{"formula": "InCuSm", "sg": "P-62m, No. 189", "xc": "r2SCAN", "In 5p electron count per atom (filled states)": 2.4, "DOS-weighted average of E − E_F over occupied In 5p states [eV]": -2.30}